Calculated properties

Task: estimate the PET-OMat-S (machine-learned potential) result for tetragonal MgZn3Zr4Rh4 in I4mm, tetragonal (-2.4% axial strain along [001] at fixed cross-section).
Answer: lowest optical phonon at the zone centre (negative if imaginary) 66.21 cm⁻¹

Q: What does DFT (PBEsol) give for rhombohedral KInCl2 in R-3m, rhombohedral?
A: The mean electron effective mass is 0.63 electron masses.

Q: What does r2SCAN meta-GGA give for monoclinic MgSbSe2I in C2/m, monoclinic?
A: The mean electron effective mass is 0.34 electron masses.

Task: estimate the DFT (PBEsol) result for HfZrMoPd in P4mm.
Answer: bulk modulus 164 GPa